First-principles data

[one-shot HSE06 on r2SCAN+rVV10 orbitals and geometries] polar o-phase (Pca21) ZrO2 (001) film with 2 layers of metal ions and vacuum on both sides, polar along c, unpassivated, lateral cell optimized, areas and face polarities as cut (remark: not checked against measurements): energy of the crystal that it was cut from relative to the bulk monoclinic (P21/c) phase = 62.4 meV per cation
[r2SCAN+rVV10] a free-standing (100) film of 4 cation layers cut from polar orthorhombic (Pca21) HfO2, polar axis c, in-plane lattice relaxed, with areas as cut, bare (remark: not checked against measurements): energy of the crystal that it was cut from relative to the bulk monoclinic (P21/c) phase = 44.8 meV per cation
[r2SCAN on r2SCAN+rVV10 geometries] polar o-phase (Pca21) Hf0.5Zr0.5O2 (101) film with 8 layers of metal ions and vacuum on both sides, polar axis: c, cation order: alternating Hf/Zr planes, cell: 1×2 (74 Å²), adsorbates per cell: 3 OH⁻ (positive face) and 3 H⁺ (negative face) (remark: not checked against measurements): energy of the crystal that it was cut from relative to the bulk monoclinic (P21/c) phase = 54.6 meV per cation